compound	space group	system	method	remark	result
IrAl	No. 221	free-standing (110) slab, 0.85 nm thick,, 4 atomic layers	PBEsol on rescaled r2SCAN geometries	not checked against measurements	per-atom excess energy E_exc vs. bulk (0 K) 0.430 eV/atom; energy relative to bulk, normalised to the nominal surface area (T = 0 K) 2.18 J/m^2
non-crystalline In–Ga–Zn oxide with [In]:[Ga]:[Zn] = 5:1:3	-	O atom (bonded to 1 In and 2 Zn; to 2 In and 2 Zn without the defect; 3.71 Å from the defect) at interstitial H (charge +1; as a hydroxyl; nearest metals Zn at 2.3 Å, Zn at 2.6 Å, In at 2.6 Å, In at 2.6 Å and Ga at 2.8 Å)	DFT (r2SCAN)	not checked against measurements; a learned potential made the glass; without the cell's charged background, about 0.2 eV higher per unit of positive charge; with the core hole its sign may differ	initial-state contribution to the O 1s binding energy shift from the average over O atoms in the defect-free film 0.04 eV; O 1s binding energy shift in the initial-state approximation, relative to the same atom without the defect -0.18 eV
amorphous Al2O3 with 7.2 OH per nm²	-	GeCl4 adsorbed, 1.11 nm² cell	rev-vdW-DF2//r2SCAN+rVV10	not checked against measurements; includes a surface proton's move; one patch of a glass that a learned potential made; the slab has a lower form	molecular adsorption energy (negative if bound) -0.71 eV
gas-phase reaction Ta(SiH3)F4 → TaF4 + SiH3	-	-	a collision-limit estimate on r2SCAN-D4//PBE0-D3(BJ)	not checked against measurements	common logarithm of an upper bound on the high-pressure-limit rate constant in s⁻¹ at 200 °C -5.3; common logarithm of an upper bound on the high-pressure-limit rate constant in s⁻¹ at 300 °C -1.2; common logarithm of an upper bound on the high-pressure-limit rate constant in s⁻¹ at 400 °C 1.7
amorphous InGaZnO4	-	O atom (bonded to 1 In, 2 Ga and 1 Zn at 1.83 to 2.26 Å), defect-free, quenched sample 7	r2SCAN with semicore states	such values missed their lab check; a learned potential made the glass	C_Q(¹⁷O) -2.46 MHz
gas-phase dissociation GeF4(thf) → GeF3(thf) + F	-	thf: tetrahydrofuran	ωB97M-V//ωB97X-D3(BJ)	not checked against measurements	bond cleavage energy at 0 K 5.24 eV
the gas-phase reaction SiI2 → SiI + I	-	-	ωB97M-V//PBE0-D3(BJ)	-	ΔH_r(T = 298 K) 265.2 kJ mol⁻¹
aminated monoclinic HfO2(001), with 3.8 bridging NH2 and 3.8 bridging OH per nm²	-	etch step HBr(g) → Br (on 1 Hf) + H (on 1 O) (HBr splitting its H-Br bond, starting over Hf and O), 1.06 nm² cell	r2SCAN+rVV10	not checked against measurements; the surface is metastable, as it has a lower form	reaction energy from the separated reactants to the product -1.53 eV